At the r²SCAN+rVV10 level, the reaction RuCp2 → C10H9Ru* + H* (by C-H scission, with the H going to the surface's N; RuCp2 = bis(cyclopentadienyl)ruthenium) at a full inhibitor layer of trimethoxy(propyl)silane (bound by Si(nPr)(OMe)3 → SiC5H13O2* + CH3O*; 1.7 per nm²) on bare TiN(100) (1.78 nm² cell) shows a reacting H–N bond distance at the saddle point of 1.24 Å, a reacting C–H bond distance at the saddle point of 1.71 Å and a reacting C–Ti bond distance at the saddle point of 2.46 Å.

At the r²SCAN+rVV10 level, the reaction O-H* + HfCp(NMe2)3 → O-Hf(C5H5)(NMe2)2* + HNMe2 (HfCp(NMe2)3 = (cyclopentadienyl)tris(dimethylamido)hafnium) at a full inhibitor layer of butanethiol (bound by BuSH + OH* → C4H9S* + H2O; 3.3 per nm²) on amorphous HfO2 with 6.7×10¹⁴ OH/cm² (cell footprint 1.19 nm²) (remark: one patch of a glass that a learned potential made) shows a reacting H–N bond distance at the saddle point of 1.22 Å, a reacting Hf–O bond distance at the saddle point of 4.02 Å, a reacting O–H bond distance at the saddle point of 1.28 Å and a reacting Hf–N bond distance at the saddle point of 2.20 Å.